DFT results

## 4H-silicon carbide, N(C)–Ti(Si) complex, in its lowest form at each charge
HSE06 results
remark: not checked against measurements
relaxation volume (charge +1, Fermi level at the valence band top): 2.2 Å³
relaxation volume (charge +1, Fermi level at the conduction band bottom): 2.5 Å³
slope of the formation energy with tensile biaxial strain in the (001) plane (charge +1, Fermi level at the valence band top): -145 meV/%
slope of the formation energy with tensile strain under uniaxial stress along [100] (charge +1, Fermi level at the valence band top, minimum over orientations): -74 meV/%
slope of the formation energy with tensile strain under uniaxial stress along [100] (charge +1, Fermi level at the valence band top, maximum over orientations): -24 meV/%

## OH-terminated α-cristobalite SiO2(101) with 4.9 single Si-OH groups per nm², band of the torsion of OH bonded to Si (one mode per cell) at the reacting site after the step O-H* + HfI4 → O-HfI3* + HI, 1.6 nm² cell
rev-vdW-DF2 results
remark: such values missed their lab check in r2SCAN+rVV10; the product may have lower forms
harmonic wavenumber: 449 cm-1

## amorphous InGaO_x (In/Ga = 1/2), O atom (of those within 4 Å) whose 1s level changes most at interstitial H (charge -1)
HSE06 ΔSCF on r²SCAN geometries results
remark: not checked against measurements; a learned potential made the glass; without the cell's charged background, about 0.2 eV higher per unit of positive charge; some sites include a lasting rearrangement of the glass; most sites probably have a lower form
core-level O 1s binding-energy shift (relative to its element's mean in the defect-free film, mean over 32 sites): -0.34 eV
core-level O 1s binding-energy shift (relative to its element's mean in the defect-free film, lowest of 32 sites): -1.35 eV
core-level O 1s binding-energy shift (relative to its element's mean in the defect-free film, highest of 32 sites): 0.79 eV
core-level O 1s binding-energy shift (relative to its element's mean in the defect-free film, mean over the 3 sites where it's bonded to 3 Ga): 0.20 eV
core-level O 1s binding-energy shift (relative to its element's mean in the defect-free film, mean over the 6 sites where it's bonded to 2 In and 1 Ga): -0.55 eV
core-level O 1s binding-energy shift (relative to its element's mean in the defect-free film, mean over the 4 sites where it's bonded to 2 In and 2 Ga): -0.23 eV

## the reaction Pt(CH3)2(CO)2* → Pt(CH3)(CO)2* + CH3* on Si-terminated PtSi(011) (axes b < a < c) precovered with 5.7 Cl per nm², 1.58 nm² cell
optB88-vdW//rev-vdW-DF2 results
remark: the same calculation in rev-vdW-DF2 missed its lab check on clean surfaces' barriers
energy of the transition state relative to the gas-phase reactant: 1.31 eV

## non-crystalline In–Ga–Zn oxide with [In]:[Ga]:[Zn] = 1:1:2, O atom (bonded to 2 In and 2 Zn; 3.15 Å from the defect) at interstitial H (charge -1; as H on metal; nearest metals Ga at 1.7 Å, Zn at 1.8 Å, Zn at 2.3 Å, Ga at 2.4 Å and Ga at 3.5 Å)
r2SCAN results
remark: such values missed their lab check; a learned potential made the glass; usually not the lowest form at this charge
quadrupole coupling C_Q of ¹⁷O: -4.44 MHz
field-gradient asymmetry η: 0.52

## aluminum nitride, Mg(i) defect, neutral, 1e20 defects/cm³, averaged over directions
HSE06 (partly with r²SCAN force constants) + T-matrix and Boltzmann transport results
remark: the same calculation in r2SCAN missed its lab check
reduction of the lattice thermal conductivity at 300 K: 64 %
added thermal resistivity at 300 K: 5.2 m K/kW

## silicon at the coincidence-lattice interface of copper (111) with the (0001) face of β-phase Si3N4, one solute atom per 0.50 nm², matched at 9:1 surface cells, rotated by 0°, Si3N4 strained by -0.3% and -0.3%
PBEsol results
remark: the same calculation in r2SCAN missed its lab check; an idealized interface, with no sites tried inside the Si3N4; the fracture surfaces are metastable; the conductor would break within itself first; includes a transfer of charge that parted faces wouldn't have
Rice-Wang change in the work of separation per solute atom (negative if embrittling) (solute on the Si3N4 fracture surface): -0.46 eV

## O-substituted InSb (F-43m, 3.12% O occupancy on the Sb site, 4.5×10²⁰ cm⁻³), periodic array of neutral dopants, at the undoped r2SCAN+rVV10 lattice
r2SCAN results
remark: not checked against measurements
mean linear lattice strain if the cell were freed: -0.629 %
linear lattice strain per dopant density: -13.96 Å³
theoretical change in the band gap from the dopants' lattice strain alone: 0.115 eV

## the reaction AlCl3* → AlCl2* + Cl* on Al-terminated θ-CuAl2(001) precovered with 1.1 iPr-amd per nm², 1.83 nm² cell, iPr-amd: N,N'-diisopropylacetamidinate
rev-vdW-DF2 results
Al-Cl distance in the transition state (breaking bond): 2.80 Å
magnitude of the transition state's imaginary frequency (rigid slab): 106 cm-1
net Bader charge on the adsorbate in the transition state: -1.36 e
zero-point correction to the forward barrier: -0.02 eV

## bare diamond(100), with symmetric dimers (2×1), O atom (bonded to C, and to C of the surface) of intact adsorbed acetic acid, coverage 0.99 per nm²
HSE06 ΔSCF on r²SCAN+rVV10 geometries results
remark: not checked against measurements; a lower magnetic state wasn't used; at best metastable, as a reacted form is lower
core-level O 1s binding-energy shift (relative to O bonded to C in gaseous AcOH): -0.97 eV

## initially bare Rh(111), after adsorbing 1.3 O per nm², reaction O(g) → O(surface), 0.75 nm² cell
RPBE//r²SCAN+rVV10 results
remark: r2SCAN+rVV10 missed its lab check; its electronic state is in doubt; r2SCAN+rVV10's magnetism here may be an artefact
mean reaction energy (from zero up to this coverage): -4.63 eV

## atomic H adsorbed on Si-terminated tetragonal WSi2(112) precovered with 4.0 N(CH3)2 per nm², 1.24 nm² cell
rev-vdW-DF2 results
net Bader charge on the adsorbate: -0.64 e
work function change on adsorption: 0.06 eV
highest harmonic wavenumber of the adsorbate: 1947 cm-1

## an O vacancy with added H near the interface of Al2O3 on Al0.25Ga0.75N(0001), 0.8 Å into the amorphous Al2O3 from interface 1, the Ga face, (0001), of Al0.25Ga0.75N against Al2O3
HSE06 results
remark: one site in one model; the passivant doesn't stay bonded at the defect
net spin moment (charge state +2): 1 μB
length of the H atom's shortest bond, to O (charge state +2): 0.973 Å
intrinsic atomic orbital (IAO) charge of the H atom (charge state +2): 0.40 e
largest Hirshfeld spin of one atom, on Ga (charge state +2): 0.36 μB

## monoclinic gallium oxide, N(O)–S(O) complex, in its lowest form at each charge
HSE06 results
remark: its two charges lie on unlike sites or axes; not checked against measurements
transition level above valence band (+3/+1): 1.27 eV
pressure coefficient of the transition level's height above the valence band (+3/+1): -7 meV/GPa
pressure coefficient of the transition level's depth below the conduction band (+3/+1): 53 meV/GPa

## an extra Y atom in amorphous SiO2 with one OH group to six Si, charge +2, mean over cells' lowest sites
r2SCAN results
remark: the glass is a bond-switching model
Bader charge of Y: 1.96 e
net spin moment: 1 μB

## interstitial oxygen near the HfO2/Si(001) heterointerface, 0.9 Å into the Si from interface 2, the lower (001) face of Si against HfO2, bonded to 2 Si at charge 0, bonded to 2 Si at charge -2
HSE06 results
remark: one site in one model; one charge is only metastable; its rebonding leaves an atom further out short of a bond; this method missed its lab check
transition level above valence band of Si (0/-1): 3.52 eV
transition level below conduction band of Si (0/-1): -2.39 eV
transition level above valence band of amorphous HfO2 (0/-1): 6.38 eV
transition level below conduction band of amorphous HfO2 (0/-1): -0.82 eV

## non-crystalline In–Ga–Zn oxide with [In]:[Ga]:[Zn] = 5:1:6, Zn atom (bonded to 4 O; 3.95 Å from the defect) at interstitial H (charge -1; as H on metal; nearest metals Zn at 1.6 Å, Zn at 1.7 Å, In at 3.1 Å, In at 3.4 Å and Zn at 3.4 Å)
HSE06 on r²SCAN geometries results
remark: such values missed their lab check; a learned potential made the glass; usually not the lowest form at this charge; includes a lasting rearrangement of the glass
quadrupole coupling C_Q of ⁶⁷Zn: -23.4 MHz

## clean α-Al2O3(0001), C atom (bonded to 2 H and 2 F) of intact adsorbed CH2F2, coverage 0.73 per nm²
r²SCAN ΔSCF on r²SCAN+rVV10 geometries results
remark: not checked against measurements
initial-state part of the C 1s shift (relative to C bonded to 2 H and 2 F in gaseous CH2F2): 0.83 eV

## the reaction NbF5* → NbF4* + F* on Si-terminated NbSi2(10-12) precovered with 13.7 F per nm², 1.53 nm² cell
harmonic transition-state theory on optB88-vdW//rev-vdW-DF2 results
remark: the same calculation in rev-vdW-DF2 missed its lab check on clean surfaces' barriers; the surface itself rearranges; an adsorbed state may be short-lived; it may split as it lands; the layer rearranges into a higher form than its reference, and a lower one may exist; may include a further rebuilding of the surface; no saddle, and the path may rise further; may be too fast, as any rise to the separated fragments isn't counted
log10 of the forward rate constant in s⁻¹ (200 °C): -19.0
log10 of the forward rate constant in s⁻¹ (300 °C): -14.0
log10 of the forward rate constant in s⁻¹ (400 °C): -10.5

## amorphous In-Ga-Zn oxide (In:Ga:Zn = 2:3:1), O atom (bonded to 1 In, 1 Ga and 2 Zn; 3.24 Å from the defect) at an O vacancy (charge 0; the missing O was bonded to 1 In, 2 Ga and 1 Zn; nearest metals In at 1.6 Å, Ga at 1.7 Å, Ga at 2.3 Å, Zn at 2.8 Å and Ga at 3.4 Å)
r2SCAN results
remark: not checked against measurements; a learned potential made the glass; with the core hole its sign may differ
initial-state O 1s binding-energy shift (relative to its element's mean in the defect-free film): -0.22 eV
initial-state O 1s binding-energy shift (relative to the same atom without the defect): -0.08 eV

## PbF2 (bulk) (Fm-3m), etch reaction PbF2(s) + C2H6(g) → PbF(C2H5)(g) + HF(g)
RPBE//r²SCAN+rVV10 results
remark: only r2SCAN+rVV10 has a lab check's verdict
overall reaction energy per atom removed: 3.07 eV

## gas-phase abstraction Rh(MeCp)(chd) + Br → Rh(cyclo[CH2CHCHCHCHCH])(MeCp) + HBr, chd: 1,3-cyclohexadiene
ωB97X-D3(BJ) results
Hirshfeld charge on the Rh in the first product: 0.30 e
Br-H distance (new bond in the second product): 1.42 Å
Br-H Mayer bond order (new bond in the second product): 0.99
Hirshfeld charge on the Br in the second product: -0.10 e

## rutile GeO2 (P42/mnm), Er on Ge's site
HSE06 results
remark: the host's gap may be too narrow; not checked against measurements; 4f levels left out
transition level above valence band (0/-1): 0.31 eV
transition level below conduction band (0/-1): 3.46 eV

## H3PO4-assisted aqueous hydrolysis of the Si-Si bond of SiHF-Si on a cage edge, in a ten-atom silicon cluster model capped with H mimicking a (100) face, 3 further explicit waters, etchant at 1 mol/L, associative path
PBE0-D3(BJ)/SMD//B3LYP-D4 results
remark: this method missed its lab check
Gibbs energy of the reactant complex relative to the separated reactants (25 °C): 28.2 kJ/mol
Gibbs energy of the first transition state relative to the separated reactants (Si-O forms and H transfer, 25 °C): 78.0 kJ/mol
Gibbs energy of the first intermediate relative to the separated reactants (adduct, 25 °C): 57.2 kJ/mol
Gibbs energy of the second transition state relative to the separated reactants (Si-Si breaks, 25 °C): 83.8 kJ/mol
Gibbs energy of the second intermediate relative to the separated reactants (with the bond broken and a new group on the center, 25 °C): 77.6 kJ/mol
Gibbs energy of the third transition state relative to the separated reactants (3 H transfers, 25 °C): 85.3 kJ/mol

## atomic P adsorbed on Al/Cu-terminated η2-CuAl(001) (axes b < c < a)
rev-vdW-DF2 results
remark: this method missed its lab check
formation energy (against PH3(g) and H2(g)): -1.37 eV

## amorphous phase of SnO2, one He atom, at one cell's lowest site, centred 1.52 Å from the nearest atom of the undisturbed glass, closest contact He to O 2.33 Å, at rest
r²SCAN+rVV10 results
remark: a learned potential made the glass; bonds of the glass change
Bader charge of He: -0.03 e
largest displacement of an atom of the glass: 0.86 Å
strain energy of the glass: 0.09 eV
strain energy that stays once the gas is removed: 0.04 eV

## non-crystalline In–Ga–Zn oxide with [In]:[Ga]:[Zn] = 2:1:3, O atom (bonded to 1 In and 3 Zn; 3.50 Å from the defect) at an O vacancy holding one H (charge -1; as H on metal; the missing O was bonded to 1 In, 1 Ga and 1 Zn; nearest metals Zn at 1.7 Å, Ga at 1.7 Å, In at 2.3 Å, In at 2.8 Å and Zn at 3.2 Å)
LAK on r²SCAN geometries results
remark: such values missed their lab check; a learned potential made the glass; it may ionize in a larger cell; metals trap two of the electrons, and in HSE06 such forms are almost never as stable as charge +1
quadrupole coupling C_Q of ¹⁷O: -2.33 MHz

## bare tetragonal SrTiO3(001), TiO2-ended, ordered monolayer of the thiol C6H6S (R-SH → RS* + H*, R = phenyl, H* on a surface anion), 2.2 molecules per nm², 2 per cell
optB88-vdW on rev-vdW-DF2 geometries results
remark: not checked against measurements
reaction energy per molecule (from the uncoated surface and the gas, negative if favourable): -1.86 eV

## ordered Hf0.5Zr0.5O2 (Pc), Si(Hf)–Sr(Hf) complex, polar orthorhombic phase, Hf and Zr in alternate (001) planes, charge -1, spin 1/2, about C1 symmetry, nucleus: Hf with 7 O at 2.07 to 2.21 Å, 2.14 Å from the atom with the most spin
DD-PBE0 on HSE06 geometries results
remark: this charge is never the stable one; the isotropic part lacks core polarization
isotropic ¹⁷⁷Hf hyperfine coupling a: -13.0 MHz
axial ¹⁷⁷Hf hyperfine coupling b (A∥ = a + 2b): -0.47 MHz

## the aqueous cleavage of the Zn-O bond of Zn(OH)(H2O)2-OIn(OH)2(H2O) (a cluster model of an oxide of In, Ga, Zn or Sn, such as IGZO or ITO) by H3PO4, 3 further explicit waters, etchant at 1 mol/L, a path on which the metal first binds the new group
r²SCAN-D4/SMD//B3LYP-D4 results
remark: this method missed its lab check; the change with temperature is unreliable; a lower path may exist; the metal has fewer neighbors than in many solids, so may react far more easily than its film; the metal may hold too few waters; ωB97M-V's barriers on metals are below measured ones; forms with a further bridge, which can be much lower, were left out
log10 of the Eyring rate per bond in s⁻¹ (80 °C, 1 mol/L of etchant): 8.5
log10 of the Eyring rate per bond in s⁻¹ (160 °C, 1 mol/L of etchant): 9.4

## SrF2 (bulk) (Fm-3m), etch reaction SrF2(s) + en(g) → SrF2(en)(g) (en = ethylenediamine)
HSE06-D3(BJ)//r²SCAN+rVV10 results
remark: only r2SCAN+rVV10 has a lab check's verdict
overall reaction energy per atom removed: 3.16 eV

## scandium trialuminide (Pm-3m), randomly distributed substitutional Mo on Sc sites, 5.8 per 100 lattice sites, or 23% of the Sc sites, atoms at rest, averaged over directions
PBEsol + Kubo-Greenwood results
residual resistivity: 78.6 μΩ cm
residual resistivity per defect concentration: 14 μΩ cm per % of sites